Calculated properties

| compound | symmetry | system | theory | remark | result |
|---|---|---|---|---|---|
| α-quartz SiO2 | P3221 | As on Si's site next to N on O's site, charge +1, spin 1/2, about C1 symmetry, nucleus: As with 3 O at 1.68 Å and 1 N at 1.76 Å, part of the defect, 1.76 Å from the atom with the most spin | HSE06 | - | quadrupole coupling eQVzz/h of ⁷⁵As -49.4 MHz; field-gradient asymmetry η 0.53; net spin on the atom (in its Voronoi cell) 0.004 electrons; net s spin on the atom (in its PAW sphere) -0.006 electrons; net p spin on the atom (in its PAW sphere) -0.011 electrons; net d spin on the atom (in its PAW sphere) 0.009 electrons |
| short-circuited Ir(110)/Pca2_1-Hf$_{0.5}$Zr$_{0.5}$O$_2$(001)/Ir(110) heterostructure | - | 8 cation planes thick, ordered alloy, fcc Ir strained to fit the film, abrupt single-domain model, polarization counted from cubic fluorite, polarized from bottom to top, with one O moved from the film's outermost layer into the electrode at the bottom interface, one per 79 Å², neutral cell, planes counted from the interface that the polarization points away from | r2SCAN+rVV10 | not checked against measurements | defect-induced band shift relative to the Fermi level in cation plane 7 -0.01 eV; defect-induced band shift relative to the Fermi level in cation plane 8 0.00 eV |